DFT results

Cd2Hg2STe3 (#25), neutral Hg on the Cd site (next to 2 S and 2 Te), cell size N_atoms = 32 / DFT (PBEsol) / theoretical gap between filled and empty levels: 0.000 eV
PbSn2Te3 (Immm), (100) surface, 4.5 Å film / HSEsol+SOC (remark: doubtful: it includes the strain energy of another functional's geometry) / surface energy: 0.2 J/m2
Sr4Cu4Si3Ge5 (#8) / PET-MAD-S 1.6 (machine-learned potential) / bulk modulus: 68 GPa
IrNiAg5 (#8) / r2SCAN+rVV10 (remark: doubtful: it includes the strain energy of another functional's geometry) / formation energy: 0.3 eV/atom
Mn4FeGe3 (#162), neutral Ge vacancy defect, cell size N_atoms = 32 / HSE06 hybrid DFT / density of states within about 0.4 eV of the Fermi level: 0.305 states/eV per atom / spin polarisation near the Fermi level: -23.45 % / net spin moment of the cell: 67.98 μB / largest spin moment on one atom: 4.073 μB
Ga4Al2AsSb5 (P3m1), Sn substituting for Sb (site 3 of 5), 1 in 20 / HSE06 hybrid DFT (remark: doubtful) / net spin moment of the cell: 0.000 μB / largest spin moment on one atom: 0.000 μB
HfTiCr4 (F-43m) / MS-PBEl / density of states within about 0.4 eV of the Fermi level: 0.685 states/eV per atom
SbGaO2S (#99) / HSE06 hybrid DFT / volume: 15 Å³/atom